Calculated properties

Calculations on one Cu atom on free-standing pristine graphene, at 2% biaxial tension with rev-vdW-DF2 on r2SCAN+rVV10 geometries (remark: the same calculation in r2SCAN+rVV10 missed its lab check) yield an E_ads at the most favorable site, referenced to the isolated atom, positive for binding of 0.44 eV and a saddle-point energy for passing through, measured from the free-atom limit of 7.73 eV.